When a neutral native B interstitial in calcium hexaboride [Pm3̄m] (56-atom host supercell) is calculated with PBE+D2, the calculated gap between filled and empty levels is 0.000 eV.
When PtPdTe₂ [C2/m] is calculated with PBE, the volume is 24 Å³ per atom.
We ran vdW-DF-C09 on a neutral Si vacancy defect in ordered Ge₀.₅Si₀.₅O₂ [P4̄2₁m] (24-atom host supercell) (remark: doubtful: the moment doesn't fit the electron count, so bands are partly filled on this k-mesh) and found that its net spin moment of the cell is 3.632 μB and its largest spin moment on one atom is 0.572 μB.
When 2H-SiC [P63mc] is calculated with PBEsol (remark: doubtful: it includes the strain energy of another functional's geometry), the formation energy is -0.3 eV per atom. Measurements on SiC (β, cubic, F-43m) find a formation enthalpy of -65.3 kJ/mol (298 K).